Simulation summary

formula  symmetry  system  method  volume [Å³/atom]
indium(II) selenide  R3m  at 1.5 gigapascals  vdW-DF-cx  28.3
Mg2AlGa3O8  R-3m  -  GGA-PBEsol  10.2
Al2PbCGe  P3m1  -  GGA-PBE  19.3
MoHf3C4  R-3m  biaxially strained by +0.75% in the (0001) plane  PET-MAD-S 1.6 (machine-learned potential)  11.9
Ru7Co  P4/mmm  +0.8% uniaxial strain along [001]  r2SCAN meta-GGA  13.2
Zr3SiO8  P2/m  at 10 gigapascals  rigid-ion Morse (force field)  11.3
PtCs2Ge2  P-3m1  -  GGA-PBE  47.8
ordered WGe0.5Si1.5  Pm  -3% strain applied along the [001] axis  SevenNet-l3i5 (machine-learned potential)  13.9